{"formula": "(001)-oriented YMoC2 surface", "sg": "No. 62", "xc": "PBEsol", "E_surf [J/m²]": 1.98}
{"formula": "(151)-oriented LaGeBi surface", "sg": "No. 63", "xc": "r2SCAN", "E_surf [J/m²]": 0.72}